First-principles data

Ru(0001) slab with an ordered (2×2) overlayer of O adatoms in threefold hcp positions (¼ monolayer), C atom (in a molecule with no bond to the surface; bonded to 3 H and Si; C-Si 1.86 Å; one of 2 alike) of intact adsorbed SiMe3(OEt), adsorbed at a surface density of 0.99 × 10¹⁴ per cm²; r2SCAN ΔSCF on r2SCAN+rVV10 geometries (remark: its lab check passed, but had no case like this; the hole is probably overscreened in this small cell); core-level C 1s binding energy (from the Fermi level, calibrated to one measured line): 284.43 eV
hydroxylated monoclinic HfO2(-111), with 2.3 terminal OH, 2.3 bridging OH and 2.3 H2O per nm², C atom (bonded to 3 H and N; one of 8 alike) of intact adsorbed Hf(NMe2)4, coverage 0.76 per nm²; PBEsol ΔSCF on r2SCAN+rVV10 geometries (remark: its lab check passed, but had no case like this; at best metastable, as a reacted form is lower; a bond of the surface opens); core-level C 1s binding energy (from the vacuum level of the adsorbate-free surface, calibrated to one measured line): 290.00 eV
hydroxylated bixbyite Y₂O₃(111) surface with 3.1 bridging OH groups per nm², C atom (in C2H6In; bonded to 3 H and In; C-In 2.17 Å) of the adsorbed product of the step O-H* + InMe3 → O-InMe2* + CH4, adsorbed at a surface density of 0.52 × 10¹⁴ per cm²; r2SCAN ΔSCF on r2SCAN+rVV10 geometries (remark: its lab check passed, but had no case like this; the product may have lower forms); core-level C 1s binding energy (from the vacuum level of the adsorbate-free surface, calibrated to one measured line): 287.68 eV
hydroxylated m-ZrO₂(1̄11) slab with 4.5 bridge-bonded OH per nm² of surface, C atom (bonded to 2 H, O and C) of intact adsorbed SiMe3(OEt), adsorbed at a surface density of 0.75 × 10¹⁴ per cm²; r2SCAN ΔSCF on r2SCAN+rVV10 geometries (remark: its lab check passed, but had no case like this; a bond of the surface opens); core-level C 1s binding energy (from the vacuum level of the adsorbate-free surface, calibrated to one measured line): 291.82 eV
bare β-Si₃N₄ (0001) surface, C atom (bonded to 3 H and C; 2.6 Å above the adsorbate-free surface's top heavy atom) of intact adsorbed AlEt3, adsorbed at a surface density of 0.67 × 10¹⁴ per cm²; PBEsol ΔSCF on r2SCAN+rVV10 geometries (remark: its lab check passed, but had no case like this; the surface is metastable, as it has a lower form; at best metastable, as a reacted form is lower); core-level C 1s binding energy (from the vacuum level of the adsorbate-free surface, calibrated to one measured line): 290.89 eV
clean anatase-TiO₂(101) slab, C atom (bonded to H, 2 C and Mg; one of 2 alike) of intact adsorbed MgCp2, adsorbed at a surface density of 0.86 × 10¹⁴ per cm²; PBEsol ΔSCF on r2SCAN+rVV10 geometries (remark: its lab check passed, but had no case like this; partly dissociated, with a bond stretched by over 18%); core-level C 1s binding energy (from the vacuum level of the adsorbate-free surface, calibrated to one measured line): 288.90 eV
clean (0001) face of Al₂O₃ in the alpha phase, C atom (in C11H10Co2O5; bonded to 3 H and C; one of 3 alike) of the adsorbed product of the step CCTBA → CO* + C11H10Co2O5* (CCTBA dissociates at its Co-C bond), adsorbed at a surface density of 0.73 × 10¹⁴ per cm²; r2SCAN ΔSCF on r2SCAN+rVV10 geometries (remark: its lab check passed, but had no case like this; the product may have lower forms); core-level C 1s binding energy (from the vacuum level of the adsorbate-free surface, calibrated to one measured line): 289.76 eV
clean Cu(111), C atom (bonded to 3 H and N; one of 2 alike) of intact adsorbed (3-dimethylaminopropyl)dimethylindium, adsorbed at a surface density of 1.14 × 10¹⁴ per cm²; PBEsol ΔSCF on r2SCAN+rVV10 geometries (remark: its lab check passed, but had no case like this; partly dissociated, with a bond stretched by over 18%; at best metastable, as a reacted form is lower); core-level C 1s binding energy (from the Fermi level, calibrated to one measured line): 285.17 eV
hydroxylated α-cristobalite SiO₂(101) (single silanols, 4.9 OH/nm²), C atom (in C4H10O2Sb; bonded to 2 H, O and C; C-O 1.43 Å, C-C 1.51 Å) of the adsorbed product of the step O-H* + Sb(OEt)3 → O-Sb(OEt)2* + EtOH, adsorbed at a surface density of 0.61 × 10¹⁴ per cm²; r2SCAN ΔSCF on r2SCAN+rVV10 geometries (remark: its lab check passed, but had no case like this; the product may have lower forms; less sure, as electrons probably drifted into a level that the hole pulls down); core-level C 1s binding energy (from the vacuum level of the adsorbate-free surface, calibrated to one measured line): 291.49 eV
clean W(110), C atom (in C8H21N2Si; bonded to 3 H and C, and to W of the surface) of reacted SiH2(NEt2)2 (split into C8H21N2Si (on W) and H (on W)), adsorbed at a surface density of 0.67 × 10¹⁴ per cm²; r2SCAN ΔSCF on r2SCAN+rVV10 geometries (remark: its lab check passed, but had no case like this; other products may be lower); core-level C 1s binding energy (from the Fermi level, calibrated to one measured line): 285.12 eV
Pt(111)-(2×2) with 0.25 ML of O in fcc sites, C atom (in C8H10O2Ru; bonded to 3 C and Ru; one of 2 alike) of the adsorbed product of the step Ru(dmbd)(CO)3 → Ru(dmbd)(CO)2* + CO* (dmbd = 2,3-dimethylbutadiene), adsorbed at a surface density of 0.94 × 10¹⁴ per cm²; r2SCAN ΔSCF on r2SCAN+rVV10 geometries (remark: its lab check passed, but had no case like this; the program warned about the relaxation's electronic state; the product may have lower forms); core-level C 1s binding energy (from the Fermi level, calibrated to one measured line): 284.71 eV
2×1-reconstructed Si(100) slab with both atoms of every dimer singly F-terminated, C atom (in C6H16NSi; bonded to 3 H and C; one of 4 alike) of reacted SiH3(NiPr2) (split into C6H16FNSi (with F from the slab, with no bond to the surface) and H (on Si)), adsorbed at a surface density of 0.85 × 10¹⁴ per cm²; PBEsol ΔSCF on r2SCAN+rVV10 geometries (remark: its lab check passed, but had no case like this; other products may be lower); core-level C 1s binding energy (from the vacuum level of the adsorbate-free surface, calibrated to one measured line): 290.08 eV
clean Mo(110), C atom (bonded to 3 H and C; one of 6 alike) of intact adsorbed Mo(NtBu)2(NMe2)2, adsorbed at a surface density of 0.65 × 10¹⁴ per cm²; RPBE ΔSCF on r2SCAN+rVV10 geometries (remark: its lab check passed, but had no case like this; at best metastable, as a reacted form is lower); core-level C 1s binding energy (from the Fermi level, calibrated to one measured line): 284.69 eV
bare (010) surface of NiSi (space group Pnma, b < a and b < c), C atom (bonded to 3 H and N; one of 3 alike) of intact adsorbed NMe3, adsorbed at a surface density of 0.89 × 10¹⁴ per cm²; r2SCAN ΔSCF on r2SCAN+rVV10 geometries (remark: its lab check passed, but had no case like this; the thin slab distorts; the surface is metastable, as it has a lower form); core-level C 1s binding energy (from the Fermi level, calibrated to one measured line): 286.30 eV
wurtzite ZnO(101̄0) fluorinated to 11.9 F/nm², C atom (in CH3; bonded to 3 H, and to Zn of the surface) of reacted InMe3 (split into C2H6In (on F and O) and CH3 (on Zn)), adsorbed at a surface density of 0.75 × 10¹⁴ per cm²; r2SCAN ΔSCF on r2SCAN+rVV10 geometries (remark: its lab check passed, but had no case like this; the surface is metastable, as it has a lower form; other products may be lower); core-level C 1s binding energy (from the vacuum level of the adsorbate-free surface, calibrated to one measured line): 289.89 eV
bare Ir(111), C atom (in CO; bonded to O, and to Ir of the surface) of reacted Co(CO)3(NO) (split into C2CoNO3 (on Ir) and CO (on Ir)), coverage 0.98 per nm²; RPBE ΔSCF on r2SCAN+rVV10 geometries (remark: its lab check passed, but had no case like this; other products may be lower); core-level C 1s binding energy (from the Fermi level, calibrated to one measured line): 285.96 eV